Calculated properties

cubic diamond (carbon), vacancy neighboring a substitutional tin impurity, total spin moment of 1 μB in the +1 charge state and 2 μB in the 0 charge state by r²SCAN → mass-weighted atomic displacement between the relaxed +1 and 0 charge states 0.11 amu^½ Å, maximum atomic displacement between charge states +1 and 0 0.01 Å